Calculated properties

When PbAg2C2O6 in P-3, trigonal (on the lattice of CaAg2C2O6) is calculated with r2SCAN+rVV10, the CBM effective mass is 1.25 mₑ.
When ordered Si0.5Ge2.5N4 in Pm, monoclinic (+1.8% shear strain between [001] and [010]) is calculated with DFT (r2SCAN), the CBM effective mass is 0.29 mₑ.
We ran WC on Rb2InGaAs2O in Cm and found that its CBM effective mass is 0.14 mₑ.
When Li2GeO3 in Imm2, orthorhombic is calculated with r2SCAN+D3(BJ)-ATM, the CBM effective mass is 0.48 mₑ.
We ran DFT (LDA) on MgHCl in P63/mmc, hexagonal and found that its CBM effective mass is 0.38 mₑ.
When akimotoite (MgSiO3) in R-3, rhombohedral is calculated with GLLB-SC, the CBM effective mass is 0.45 mₑ.
When LaOH in F-43m, cubic is calculated with PBEsol+U+SOC, the CBM effective mass is 0.88 mₑ.
When Cs2MgI4 in P21/m, monoclinic is calculated with TASK, the CBM effective mass is 0.48 mₑ.
When CsRbSrH4 in Cmcm, orthorhombic is calculated with AM05, the CBM effective mass is 0.72 mₑ.
When Pb4SSeTe2 in Imma, orthorhombic (Imma order with 62% unlike pairs) is calculated with DFT (r2SCAN), the CBM effective mass is 0.18 mₑ.
When YAgSe2 in C2/m (+3% biaxial strain in the (100) plane) is calculated with SCAN+rVV10, the CBM effective mass is 0.24 mₑ.
When C5H13O3P in P21/c, monoclinic (at 1 GPa) is calculated with r2SCAN+rVV10, the CBM effective mass is 0.65 mₑ.
We ran r2SCAN+rVV10 on ordered Ga0.2Al0.8As in I-4m2, tetragonal (+2% uniaxial strain along [110]) (remark: doubtful) and found that its CBM effective mass is 0.33 mₑ.
When CuInSi2O6 in R3, rhombohedral is calculated with DFT-PBEsol (remark: doubtful: the gap is so narrow that the bands may be inverted), the CBM effective mass is 0.35 mₑ.
We ran hybrid DFT (HSE06) on Mg2CdZnO4 in P3m1, trigonal and found that its CBM effective mass is 0.35 mₑ.
We ran DFT-PBEsol on AcInOSe2 in P4/nmm, tetragonal and found that its CBM effective mass is 0.90 mₑ.